Calculated properties

| Formula | Symmetry | Functional | Volume per atom [Å³ per atom] |
|---|---|---|---|
| NbTaSi4 | Pmma, no. 51 | PBE | 15 |
| In2PAs | Fdd2 | PBEsol | 27 |